Task: estimate the r²SCAN result for Mo adatom on Mo(321) (bcc) (non-reconstructed surface) (remark: not checked against measurements).
Answer: hTST prefactor for jumps across [-111] 5.0 THz and imaginary frequency at the top of the migration barrier across [-111], given as a positive number 1.5 THz

Q: What does a collision-limit estimate on r2SCAN-D4//PBE0-D3(BJ) give for the gas-phase reaction SiH3(GeH3) → SiH3 + GeH3 (remark: not checked against measurements)?
A: The log10 of the upper-bound first-order rate constant (s⁻¹) in the high-pressure limit at 200 °C is -13.7, the log10 of the upper-bound first-order rate constant (s⁻¹) in the high-pressure limit at 300 °C is -8.2 and the log10 of the upper-bound first-order rate constant (s⁻¹) in the high-pressure limit at 400 °C is -4.4.

Q: What does r²SCAN give for Ga2O3 in C2/m (β-gallia-type structure, axes b < c < a, β = 104°, in shear on (100) along [010], other stresses relaxed)?
A: The relative volume change at 1.4% shear strain is 0.0 %, the relative volume change at 3.5% shear strain is 0.0 %, the relative volume change at 7% shear strain is 0.0 %, the relative volume change at 10.5% shear strain is 0.0 %, the relative volume change at 12.2% shear strain is 0.1 % and the relative volume change at 14% shear strain is 0.1 %.

Task: estimate the scalar-relativistic LDA result for a single gas-phase pair of neutral He and Au atoms (pair energy minus the sum of the isolated-atom energies, lowest state found) (remark: not checked against measurements).
Answer: two-body interaction energy at 0.1 Å separation 9628.6 eV, two-body interaction energy at 0.125 Å separation 6559.0 eV, two-body interaction energy at 0.15 Å separation 4666.0 eV, two-body interaction energy at 0.2 Å separation 2583.4 eV, two-body interaction energy at 0.25 Å separation 1581.9 eV and two-body interaction energy at 0.3 Å separation 1041.9 eV

Q: What does RPBE//rev-vdW-DF2 give for CHCHC adsorbed on Si-terminated C54-TiSi2(111) (remark: the same calculation in rev-vdW-DF2 missed its lab check)?
A: The formation energy referenced to gas-phase CH4 and H2 is 4.72 eV.

Q: What does HSE06 give for wurtzite-type AlN with zinc substituted on 16.7% and silicon on 16.7% of the cation sites (zero stress, one Al32Zn8Si8N48 special quasirandom structure (SQS))?
A: The c-axis longitudinal acoustic velocity with piezoelectric stiffening is 10.27 km/s.

Q: What does HSE06-D3(BJ)//r2SCAN+rVV10 give for the reaction O-H* + Hf(NEtMe)4 → O-Hf(NEtMe)3* + HNEtMe (first ligand exchange) on α-cristobalite SiO2(101) surface with a single-silanol density of 4.9 nm⁻² (1.63 nm² supercell) (remark: not checked against measurements; other bonds change too)?
A: The reaction energy ΔE, separated reactants → separated products is -2.67 eV, the reaction energy to the adsorbed product state, referenced to the separated reactants, before desorption is -2.97 eV and the product desorption energy is 0.30 eV.

Q: What does rev-vdW-DF2 give for the reaction CF2O* → CFO* + F* on Ir(211) (remark: this method missed its lab check)?
A: The Ea from the adsorbed reactant is 0.31 eV and the energy of the activated complex relative to the reactant in the gas phase is -0.78 eV.

Q: What does r2SCAN with semicore states give for a Zn atom (bonded to 4 O at 1.93 to 2.00 Å) in amorphous InGaZnO4 of low density (4.75 g/cm³) (defect-free, quenched sample 1) (remark: such values missed their lab check; a learned potential made the glass)?
A: The ⁶⁷Zn NMR quadrupolar coupling parameter C_Q is 36.2 MHz.

Q: What does TASK give for interstitial hydrogen near the interface between amorphous ZrO2 and the underlying amorphous Al2O3 (0.6 Å from interface 1 in a-Al2O3, bonded to 1 O for q = +1 and to 1 Al + 1 Zr for q = -1) (remark: one site in one model; the same calculation in HSE06 missed its lab check)?
A: The (+1/-1) charge transition level above the VBM of amorphous ZrO2 is 3.27 eV.

Q: What does r2SCAN+rVV10 give for wz-GaN with a cation-site Gd concentration of 25% (no applied stress, one quasirandom Ga36Gd12N48 supercell, lowest-energy route found for polarity inversion of 48 f.u., path unconstrained) (remark: 4f levels left out)?
A: The saddle-point volume per cation site is 26.46 Å^3, the transition-state c/a ratio is 1.610 and the theoretical band gap Eg (at the transition state) is 1.8 eV.

Task: estimate the HSE06 on r2SCAN geometries result for an O atom (bonded to 1 Ga and 2 Zn; to 1 Ga and 3 Zn without the defect; 2.89 Å from the defect) at interstitial H (charge -1; as a hydroxyl; nearest metals Zn at 2.3 Å, Zn at 2.4 Å, Ga at 2.4 Å, Zn at 2.7 Å and Zn at 2.9 Å) in amorphous phase of In-Ga-Zn-O with 1:3:6 cation stoichiometry (remark: such values missed their lab check; a learned potential made the glass; metals trap two of the electrons, and in HSE06 such forms are almost never as stable as charge +1; the sign means little, as η is near 1).
Answer: ¹⁷O quadrupole coupling constant (C_Q) -3.39 MHz

Task: estimate the ωB97M-V//ωB97X-D3(BJ) result for the gas-phase ion-pair formation e⁻ + GaH2(OtBu) → GaH2⁻ + OtBu⁺ (rearranged) + e⁻ (remark: not checked against measurements).
Answer: thermochemical reaction threshold ΔE(0 K) 8.68 eV

Q: What does LC-ωPBE-D3(BJ)/SMD//B3LYP-D4 with no outer waters give for Ag(H2O)5+ + Cl- = AgCl(H2O)2 + 3 H2O (aqueous) (remark: the same calculation in ωB97M-V/SMD missed its lab check; the method's mean absolute error on like measurements is 8.8 log units; a structure keeps a stray imaginary mode)?
A: The base-10 logarithm of the binding constant K at 25 °C is 14.2.

Task: estimate the HSE06 (partly with r2SCAN force constants) + T-matrix and Boltzmann transport result for interstitial H in beta-Si3N4 in P63/m (charge -1, no free-carrier scattering, 1e20 defects/cm³, averaged over directions) (remark: the same calculation in r2SCAN missed its lab check on dopants that give free carriers; the defect's scattering is probably a little low; this method makes the pure crystal's conductivity far too high).
Answer: κL (300 K, boundary MFP 20 nm) 21.0 W/m-K, κL (300 K, boundary MFP 100 nm) 47.2 W/m-K and κL (300 K, boundary MFP 1000 nm) 93.5 W/m-K

Task: estimate the PBE0-D3(BJ)//ωB97X-D3(BJ) result for gaseous W(CO)3(PH3) (name: tricarbonyl(phosphine)tungsten) (remark: not checked against measurements).
Answer: IP_vert 7.70 eV, ionization energy (adiabatic) 7.56 eV, VEA 1.42 eV, adiabatic electron affinity 1.56 eV and vertical photodetachment energy of the anion 1.62 eV